{"formula": "tetragonal In₃Al₂P₅", "sg": "P4/mmm", "xc": "DFT-PBEsol", "density of states within about 0.2 eV of the Fermi level [states/eV per atom]": 0.333}
{"formula": "hexagonal TiSe₂", "sg": "P6₃mc", "case": "-1.6% (0001) biaxial strain", "xc": "rev-vdW-DF2", "density of states within about 0.2 eV of the Fermi level [states/eV per atom]": 0.349, "energy relative to the unstrained cell [meV/atom]": 4.014, "mean in-plane stress, positive in tension [GPa]": -1.911}